Computed values

monoclinic Hg$_{2}$Ge$_{2}$SeS (space group P2$_{1}$/m), 2:2 superlattice by WC -> computed band gap 0.00 eV
VFe (space group Pm-3m) by PBEsol -> density of states within about 0.4 eV of the Fermi level 1.329 states/eV per atom, spin polarisation near the Fermi level 45.60 %, largest spin moment on one atom 0.903 μB [experimental value: ordered moment = 1.14 μB (CsCl type, ordered, for Fe, approximate, derived from sublattice moments of 80% ordered sample)]
AlGaSSe2 (space group Pmm2), 2 + 2 superlattice by HSE06 -> computed band gap 3.12 eV
Ga4P2AsSb (space group I-4) by LDA -> mean electron mass 0.05 electron masses
trigonal SnTeSe (space group P3m1), 1:1 superlattice by HSE06+D3(BJ) -> computed band gap 0.00 eV
monoclinic LaAgO$_{2}$ (space group P2/c) by r²SCAN -> energy of formation -2.42 eV per atom
rhombohedral Hf$_{2}$Sc$_{2}$IrNi$_{2}$Zn (space group R3m), 4:4 superlattice by PBEsol -> volume 16.3 Å³ per atom
L12 TiCo$_{3}$ (space group Pm$\bar{3}$m) by r²SCAN (remark: doubtful) -> computed band gap 0.00 eV
hexagonal HfGa$_{2}$ (space group P6/mmm) by r²SCAN -> energy of formation -0.38 eV per atom
tetragonal BaCaAu$_{6}$Ga$_{2}$ (space group P4mm), 1:1 superlattice by HSE06 -> computed band gap 0.00 eV
tetragonal Cs$_{4}$Cd$_{4}$P$_{2}$BiSb (space group P4mm), 1:1 superlattice by r²SCAN -> volume 33.9 Å³ per atom
rhombohedral ZrSeHBr (space group R3m) by HSE06+D3 -> density 5.451 g/cm³, mean distance to the nearest neighbour 2.393 Å, lattice constant a 3.575 Å, lattice constant c 20.73 Å, mean distance from Zr to its 3 nearest neighbours 2.066 Å
orthorhombic Pd$_{2}$AlCu (space group Pmmm), 3:3 superlattice by PBEsol -> elastic Debye temperature 372.6 K
monoclinic YTaS$_{4}$ (space group P2/m) by HSE06+D3 -> mean distance from Y to its 6 nearest neighbours 2.686 Å
monoclinic Ta$_{2}$Pd$_{5}$Ir$_{5}$ (space group P2/m), 1:1 superlattice by PET-OMAD-S (machine-learned potential) -> bulk modulus 264 GPa
FeIr4ZnGa2 (space group P4/mmm) by r²SCAN -> elastic constant C13 192.2 GPa, elastic constant C33 366.3 GPa, elastic constant C44 127.1 GPa, largest spin moment on one atom 3.428 μB, orbital moment of the most magnetic element 0.068 μB, Poisson's ratio (Hill average) 0.311